formula	space group	method	enthalpy of formation [eV per atom]
LiCu₂F₆	#5	DFT (r2SCAN)	-2.08